Computed values

An O atom (neighbours Ga at 1.82 Å (which has 4 O), Zn at 1.93 Å (4 O), Ga at 1.93 Å (4 O); 2.91 Å from the defect) at an O vacancy (charge 0; the missing O was bonded to 2 In and 1 Ga; nearest metals Ga at 1.5 Å, In at 1.7 Å, In at 2.2 Å, Ga at 3.3 Å and Ga at 3.5 Å) in amorphous In-Ga-Zn oxide (In:Ga:Zn = 1:1:2) (1 eV broadening, energy scale calibrated to ZnO's measured peak) was studied in r²SCAN with half a core hole (remark: not checked against measurements; a learned potential made the glass), where its O K-edge absorption cross section at the 1st of 2 peaks equals 1.23 Mb and its oxygen K-edge photoabsorption cross section at peak 2 of 2 equals 0.79 Mb.
Within r²SCAN+rVV10, the band of the antisymmetric Hf-O stretch of O bonded to Hf and three Zn (mixed with the Zn-O stretch of O bonded to Hf and three Zn; one mode per cell) at the reacting site after the step HfCl4 → HfCl3* + Cl* on clean wurtzite ZnO(10-10) (1.3 nm² supercell) (remark: not checked against measurements; the product may have lower forms; less sure, as it couples to atoms that were held) is found to have an infrared intensity I_⊥ (per cell, field perpendicular to the surface plane) of 0.6 km/mol.
A nearest-neighbor Ga_In–F_i pair in bixbyite In2O3 (lowest-energy configuration for each charge state) was studied in DFT-HSE06 (remark: not checked against measurements), where its V_rel (q = 0) equals -0.2 Å³.
Within PBEsol ΔSCF on r²SCAN geometries, a nearest-neighbor F_O–In_Ga pair in β-Ga2O3 (C2/m) (charge +1, on the Ga site with 6 O at 1.94 to 2.07 Å and the O site with 3 Ga at 1.84 to 1.94 Å, atom: F with 2 Ga at 1.93 to 2.19 Å and 1 In at 2.23 Å, part of the defect) (remark: such values missed their lab check, which had only other elements) is found to have a F 1s binding energy minus that of fluorine substituting for oxygen in charge state +1 of 0.10 eV.
Within DFT-r2SCAN, SiC (polytype 3C, space group F-43m, dopant Ti, C-site dopant occupancy 6.25%, concentration 3.0×10²¹ cm⁻³) (non-SOC calculation, ordered array of charge-neutral dopants, undoped r2SCAN cell parameters, dopant point group 3m) (remark: not checked against measurements; the valence band edge is ill-defined) is found to have a dopant-induced energy shift of the lowest-lying state split from the valence-band edge of -0.509 eV, a spectral weight carried by the lowest component of the split valence band maximum of 38 %, a doping-induced shift of the second-lowest sublevel of the split valence band edge of -0.468 eV, a share of the valence-band-edge spectral weight in the second-lowest split level of 22 %, a doping-induced shift of the third-lowest level into which the valence band edge splits of 1.081 eV and a weight of the third-lowest level split from the VBM of 22 %.
Within DFT-r2SCAN, interstitial H next to interstitial H in HfZrO4 (Pc) (polar orthorhombic phase, Hf and Zr in alternate (001) planes, charge -2, C1 symmetry, local vibrational mode: the highest of 6) is found to have a mode kinetic energy fraction on the defect H with the shorter nearest-neighbor H–Zr distance of 0.96.
A nearest-neighbor Ge_Al–Zn_Al pair in AlN (lowest-energy configuration for each charge state) was studied in DFT-HSE06 (remark: not checked against measurements), where its (+1/0) donor level above the valence band equals 0.43 eV, its pressure coefficient of the energy separation from the VBM up to the (+1/0) level equals -2 meV/GPa and its linear pressure coefficient of E_CBM − ε(+1/0) equals 46 meV/GPa.
AlCl3 adsorbed on Al-terminated RuAl(100) precovered with 13.0 F per nm² (1.07 nm² cell) was studied in rev-vdW-DF2 (remark: this method missed its lab check on clean surfaces; the surface itself rearranges; the layer rearranges into a higher form than its reference, and a lower one may exist), where its binding energy to the surface (negative if bound) equals -1.48 eV.